In6WO12 (space group R-3), +1% uniaxial deformation along [1-100] by HSE06@PBE → theoretical minimum direct band gap 3.635 eV